Calculated properties

With HSE06, we obtain for orthorhombic zirconium tin oxide (ZrSn2O6) (Cmmm, No. 65) a magnetic moment per atom of 0.00 μB per atom.
Calculations on cubic LiHfAl2 intermetallic (Fm-3m, No. 225) with PBEsol yield a magnetic moment per atom of 0.00 μB per atom.
Calculations on tetragonal RhIrCu2 intermetallic (P4mm, No. 99) with r2SCAN yield a magnetic moment per atom of 0.00 μB per atom.
With r2SCAN, we obtain for trigonal thorium zinc silicide (ThZnSi2) (P-3m1, No. 164) a magnetic moment per atom of 0.00 μB per atom.
With r2SCAN+rVV10, we obtain for In6AlAs7 (R3) a magnetic moment per atom of 0.00 μB per atom.
Calculations on cubic Ti6RhGa intermetallic (F4132, No. 210) with r2SCAN yield a magnetic moment per atom of 0.00 μB per atom.
With r2SCAN+rVV10, we obtain for orthorhombic K3Au intermetallic (Pnma, No. 62) a magnetic moment per atom of 0.00 μB per atom.
Calculations on LaPd2Ga3 (P6/mmm) with PBEsol yield a magnetic moment per atom of 0.00 μB per atom.
With SCAN, we obtain for MgZn2Be2Te5 (I-4m2) a magnetic moment per atom of 0.00 μB per atom.
Calculations on Ni6Cd2TlSn2 (R-3m) with r2SCAN yield a magnetic moment per atom of 0.00 μB per atom.
With r2SCAN, we obtain for tetragonal MgIr2Al intermetallic (P4/mmm, No. 123) a magnetic moment per atom of 0.00 μB per atom.
With r2SCAN+rVV10, we obtain for Te24O49 (P1) a magnetic moment per atom of 0.00 μB per atom.